Calculated properties

Ir(111) with a quarter monolayer of O adsorbed at fcc hollows in a (2×2) pattern, F atom (bonded to Ta; F-Ta 1.88 Å) of intact adsorbed TaF5, coverage 0.98 per nm²
functional: PBEsol ΔSCF on r2SCAN+rVV10 geometries
remark: not checked against measurements; a bond of the surface opens
ΔEB(F 1s) + Φ(adsorbate-free surface), relative to the average over 5 F bonded to Ta in gaseous TaF5: -3.77 eV

TaP (space group I41md), (100) surface, NbAs-type structure, 16.6 Å slab, relaxed in the 1×1 cell, a cut that shares one atomic plane's atoms between the two sides, with Ta and P outermost on both sides, on one of the slab's two faces, for the Ta atom 1.45 Å below the outermost atom
functional: r²SCAN
remark: r2SCAN probably overstates the clean faces' magnetism; the clean faces are a reconstruction, which may need heat to form
atomic displacement along the outward surface normal from the bulk-truncated position: 0.02 Å
lateral atomic relaxation from the bulk-truncated position: 0.00 Å
partial charge from Bader analysis: 1.53 e
minimum Ta-P distance: 2.488 Å

V_Si on the Mo–Si-terminated C11b MoSi2(103) surface, ideal cut
functional: r²SCAN
remark: this method missed its lab check on pure metals' adatoms; may include the magnetism of the slab's underside; uses lower magnetic states in which it wasn't relaxed; this ideal face wouldn't be stable in equilibrium
diffusion barrier Em along [010]: 0.98 eV
hopping barrier across [010]: 1.86 eV

amorphous In-Ga-O with In:Ga = 2:1, O atom (neighbours In at 2.17 Å (which has 5 O), In at 2.18 Å (6 O), In at 2.18 Å (5 O), In at 2.29 Å (6 O)), defect-free, quenched sample 7, 1 eV broadening, energy scale calibrated to ZnO's measured peak
functional: LAK with a full core hole on r2SCAN geometries
remark: such values missed their lab check; a learned potential made the glass
O K-edge onset energy (σ = 0.25 Mb): 531.73 eV
O K-edge XAS intensity-weighted average energy (IWAE, 528–548 eV): 538.01 eV
O K-edge XAS peak position (1st of 2 peaks): 533.4 eV
energy of the 2nd of 2 peaks in the O K-edge XANES: 537.5 eV

α-quartz SiO2(0001) with 9.7 F per nm², after replacing 1.4 O per nm² by 2 F each, reaction O(surface) + 2 HF(g) → 2 F(surface) + H2O(g), 1.44 nm² cell
functional: HSE06//r2SCAN+rVV10
remark: not checked against measurements
mean energy of reaction for building up this coverage from zero: -0.65 eV
mean energy of reaction for raising the coverage from 0.7 per nm² to this value: -0.69 eV

4H-SiC (space group P63mc), Cl on C's site, 4H polytype, hexagonal (h) C site, charge -1, no free-carrier scattering, 1e20 defects/cm³, averaged over directions
functional: r2SCAN + T-matrix and Boltzmann transport
remark: this method missed its lab check on dopants that give free carriers; the defect's scattering is probably a little low
κ_lat(200 K): 399 W/m-K
κ_lat(400 K): 150 W/m-K
κ_lat(600 K): 98.7 W/m-K

α-Ga2O3 (R-3c) doped with Ti on 3.12% of the Ga sites (1.3×10²¹ cm⁻³), periodic array of neutral dopants, at the undoped r2SCAN lattice, site symmetry 1, no spin-orbit coupling
functional: HSE06 on r2SCAN geometries
remark: this method missed its lab check; another form is close in energy, and other methods may prefer it; other states lie between the host-like edges
theoretical change in Eg with doping (host-like valence edge to host-like conduction edge): 0.119 eV

Langmuir–Hinshelwood step SiBr* + H* → HBr* + Si* on Si-terminated Mo5Si3(110)
functional: rev-vdW-DF2
Si-Br bond length in the transition state (breaking bond): 3.06 Å
Br-H bond length in the transition state (forming bond): 1.58 Å
ν_imag of the transition state (magnitude, slab frozen): 73 cm⁻¹
net adsorbate charge at the transition state from Bader analysis: -0.10 e
change in forward activation energy on including zero-point energy: -0.09 eV

reaction Al(CH3)2Cl* → Al(CH3)Cl* + CH3* on Al-terminated γ-TiAl(110) precovered with 8.8 Cl per nm², 1.37 nm² cell
functional: r2SCAN+rVV10//rev-vdW-DF2
remark: the same calculation in rev-vdW-DF2 missed its lab check on clean surfaces' barriers; the layer has a lower arrangement that the search missed; the barrier may be far too high, as the path may not begin at the reactant's lowest pose; the saddle has no imaginary mode on a rigid slab; the surface itself rearranges; counts from the reactant's rearranged layer; the top may be too high, as its layer is in a higher form than the reactant's; the search may have missed a lower arrangement of the layer; may include a further rebuilding of the surface; the layer is metastable; the saddle is mainly another motion than the bond's breaking; the slab's lower magnetic state isn't used; it binds differently on the clean surface
transition-state destabilisation relative to the clean surface, both energies referenced to the gas (positive = less stable): 2.53 eV

gaseous TeH(hmds), name: (bis(trimethylsilyl)amido)hydridotellurium
functional: binary-encounter-Bethe (BEB) theory on Hartree-Fock orbitals with an ωB97M-V threshold
remark: not checked against measurements
σ_ion (total, electron impact, 70 eV): 30.5 Å²
σ_ion (total, electron impact, 100 eV): 29.2 Å²
σ_ion (total, electron impact, 200 eV): 22.5 Å²
σ_ion (total, electron impact, 500 eV): 12.9 Å²
σ_ion (total, electron impact, 1000 eV): 7.73 Å²

one boron atom on suspended defect-free monolayer 1H-WSe2, at the transition state for passing through
functional: HSE06-D3(BJ) on r2SCAN+rVV10 geometries
remark: bonds of the sheet break open; the top is no saddle, but the path's highest minimum
total magnetic moment: 1 μ_B
theoretical band gap at Γ for a periodic sheet of 81 atoms: 0.98 eV

bare, unpassivated (-111) surface of the monoclinic polymorph of HfO2, surface Hf atom (bonded to 6 O and H; 1.4 Å below the adsorbate-free surface's top heavy atom; one of 3 alike) beside intact adsorbed Si2H6, coverage 0.76 per nm²
functional: PBEsol ΔSCF on r2SCAN+rVV10 geometries
remark: its lab check passed, but had no case like this; its calibration, in a metal, may not carry over; at best metastable, as a reacted form is lower; less sure for a transition metal in a compound
Hf 4f7/2 core ionization energy (relative to the vacuum level of the surface with no adsorbate, calibrated using one experimental peak): 21.23 eV